HgAsSe2 [R-3m] was studied in PET-OMat-S (machine-learned potential), where its formation energy equals -0.05 eV/atom.

WSSe [Cm] was studied in GFN1-xTB (tight binding), where its m_h* (harmonic average over directions) equals 0.755 m₀.

Within PBEsol, CsCdAs3O6 [R3] (remark: doubtful) is found to have a m_h* (harmonic average over directions) of 1.077 m₀.

Within WC, Ge3N4 [I-43d] (remark: doubtful: it includes the strain energy of another functional's geometry) is found to have an energy per atom referenced to the P63/m structure of 47.37 meV atom⁻¹.